## clean Ru(0001) surface versus an a-SiO2 surface with 4.1 OH groups per nm², initial uptake of dicarbonyl(cyclopentadienyl)(ethyl)ruthenium after the inhibitor aniline (100 Pa; a layer with a one-molecule gap in each cell wherever it stays), precursor pressure of 10 Pa
transition-state theory on r2SCAN+rVV10 (no better than guessing on published processes) results
remark: this method missed its lab check on sticking probabilities; first steps on ideal surfaces, not a film's selectivity; one patch of a glass that a learned potential made; the slab has a lower form; this approach missed its lab check on selectivity; uptake on Ru(0001) may be too high; uptake on SiO2 is rough
log10 of the Ru(0001)/SiO2 uptake rate ratio at 150 °C: 6.3
log10 of the Ru(0001)/SiO2 uptake rate ratio at 250 °C: 6.1
log10 of the Ru(0001)/SiO2 uptake rate ratio at 350 °C: 5.9